Task: estimate the HSE06 result for a (100)-oriented TaCo4Al3 surface (space group I4/mmm) (thickness t = 10.2 Å).
Answer: mean density of states in a window of roughly ±0.2 eV centred on E_F 0.241 states/eV per atom, spin polarization ratio near the Fermi energy -1.53 % and max. atomic spin moment m_s 1.547 μB

Task: estimate the HSE06 result for the (100) surface of MgAg2SiTe4 (space group I-42m) (6.3 Å film) (remark: doubtful: the cells may differ in a second way, such as a distortion that only some of them made, so their differences needn't come from the stated change).
Answer: computed band gap E_g 2.54 eV